Compound & System & Method & Remark & Reaction energy (from the separated reactants to the adsorbed products) [eV] \\
\hline
bare Ru(0001) & reaction HfCp(NMe2)3 → C11H22HfN3* + H* (by C-H scission; HfCp(NMe2)3 = (cyclopentadienyl)tris(dimethylamido)hafnium) at a full inhibitor layer of trimethoxy(propyl)silane (bound by Si(nPr)(OMe)3 → SiC6H15O3* + ½ H2; 1.9 per nm²), 1.57 nm² cell & r²SCAN+rVV10 & not checked against measurements; the inhibitors move aside, over an unknown barrier & 0.30 \\